Task: estimate the LC-ωPBE+SOC result for Sn4SSe3 [R-3m] (-1.2% strain applied along the [1-100] axis) (remark: doubtful: the cells may be in different spin or electronic states, so their differences needn't come from the stated change).
Answer: volume 26.3 Å³/atom

Task: estimate the WC result for K6OTe2 [Fm-3m].
Answer: computed smallest direct gap 1.420 eV